Task: estimate the HSE06 result for Zr on Al's site in Ga7AlAs8 (F-43m) (an ordered alloy).
Answer: distance from the Zr atom to its nearest neighbour, As (charge +1) 2.57 Å and displacement of the Zr atom from the lattice site (charge +1) 0.11 Å